Sn₃Si₈Ge [No. 157] | PBEsol | energy of mixing from SnGe3 and SnSi3 in the P3m1 structure 5.811 meV/atom
SnSi2Ge [P3m1] | MS2 (remark: doubtful: it includes the strain energy of another functional's geometry) | energy of mixing from SnGe3 and SnSi3 in the P3m1 structure 31.86 meV/atom